Calculated properties

DFT (r2SCAN) run on Mg5Ag9(001) surface (Pmma, No. 51) finished: surface formation energy = 0.88 J m-2
DFT (r2SCAN) run on NaSr3Mn4O12(11-21) surface (P-3m1, No. 164) finished: surface formation energy = 0.94 J m-2
DFT (r2SCAN) run on Sr8Hf3Ge5O24 (I41/a), (110) surface (remark: may be polar) finished: surface formation energy = 1.52 J m-2
DFT (r2SCAN) run on Ra2RhH6(110) surface (Fm-3m, No. 225) finished: surface formation energy = 0.55 J m-2
DFT (r2SCAN) run on CaO(130) surface (Cmcm, No. 63) finished: surface formation energy = 0.70 J m-2 [measured: CaO (Fm-3m): mean surface energy 1.31 J/m² (heat of solution)]
DFT (r2SCAN) run on MgZnGaS3Cl (Pc), (010) surface finished: surface formation energy = 0.49 J m-2
DFT (r2SCAN) run on AgScS2(11-20) surface (P3m1, No. 156) finished: surface formation energy = 0.63 J m-2
DFT (r2SCAN) run on AgHgCdTe3(001) surface (C2/m, No. 12) finished: surface formation energy = 0.13 J m-2
DFT (r2SCAN) run on Ba3Sr3Sc2Ir2O12(05-54) surface (R32, No. 155) finished: surface formation energy = 1.32 J m-2
DFT (r2SCAN) run on YBiO2Cl2(101) surface (Pmm2, No. 25) finished: surface formation energy = 0.43 J m-2
DFT (r2SCAN) run on Li12Ge2S5(01-15) surface (R-3m, No. 166) finished: surface formation energy = 0.47 J m-2
DFT (PBEsol) run on KBa12Sr3Ir8Ta8O48(100) surface (F-43m, No. 216) finished: surface formation energy = 1.31 J m-2